formula	system	theory	result
the product complex of the gas-phase ligand exchange MoO2F2 + BCl3 → MoO2ClF + BCl2F	singlet	ωB97X-D3(BJ)	distance between the Mo and F atoms whose bond is broken in the reaction 3.39 angstrom; Mayer bond order (MBO) of the Mo–F bond cleaved during the reaction 0.00; distance between the B and Cl atoms whose bond is broken in the reaction 3.31 angstrom; Mayer bond order (MBO) of the B–Cl bond cleaved during the reaction 0.02; r_Mo–Cl (bond formed during the reaction) 2.25 angstrom; Mo-Cl Mayer bond order (bond formed by the reaction) 0.98
the transition state of the gas-phase ligand exchange MoF6 + GeH4 → MoHF5 + GeH3F	singlet path	ωB97X-D3(BJ)	r_Mo–F (breaking bond) 2.04 angstrom; breaking-bond Mo-F MBO 0.55; r_Ge–H (breaking bond) 1.77 angstrom; breaking-bond Ge-H MBO 0.31; distance between the Mo and H atoms of the bond being made 1.76 angstrom; Mayer bond order of the forming Mo-H bond 0.62
protolytic elimination of HF from Mo(CH$_{3}$O)F$_{5}$ + CH$_{3}$OH to form Mo(CH$_{3}$O)$_{2}$F$_{4}$ in the gas phase	-	ωB97X-D3(BJ)	distance between the Mo and F atoms of the reacting bond in the first reactant 1.83 angstrom; MBO of the reacting Mo–F bond in reactant 1 0.94; Hirshfeld charge q_Mo in reactant 1 1.09 e; R_H–O (reacting bond in reactant 2) 0.96 angstrom; MBO of the reacting H–O bond in reactant 2 0.98
vapor-phase ligand metathesis of MoH(O)$_{2}$F with SiH$_{4}$ giving MoH$_{2}$(O)$_{2}$ and SiH$_{3}$F	-	ωB97X-D3(BJ)	distance between the Mo and F atoms of the reacting bond in the first reactant 1.85 angstrom; MBO of the reacting Mo–F bond in reactant 1 0.82; Hirshfeld charge q_Mo in reactant 1 0.97 e; R_Si–H (reacting bond in reactant 2) 1.48 angstrom; MBO of the reacting Si–H bond in reactant 2 0.96; Hirshfeld charge of the silicon atom in the second reactant 0.29 e
the transition state of the gas-phase ligand exchange MoF6 + Ga(CH3)3 → Mo(CH3)F5 + Ga(CH3)2F	singlet path	ωB97X-V	r_Mo–F (breaking bond) 1.92 angstrom; breaking-bond Mo-F MBO 0.66; r_Ga–C (breaking bond) 2.07 angstrom; breaking-bond Ga-C MBO 0.71; distance between the Mo and C atoms of the bond being made 2.88 angstrom; Mayer bond order of the forming Mo-C bond 0.42
vapor-phase ligand metathesis of Mo(CH$_{3}$)$_{2}$F$_{4}$ with Al(CH$_{3}$)$_{3}$ giving Mo(CH$_{3}$)$_{3}$F$_{3}$ and Al(CH$_{3}$)$_{2}$F	-	ωB97X-D3(BJ)	distance between the Mo and F atoms of the reacting bond in the first reactant 1.87 angstrom; MBO of the reacting Mo–F bond in reactant 1 0.94; Hirshfeld charge q_Mo in reactant 1 0.97 e; R_Al–C (reacting bond in reactant 2) 1.96 angstrom; MBO of the reacting Al–C bond in reactant 2 1.05; Hirshfeld charge of the aluminum atom in the second reactant 0.59 e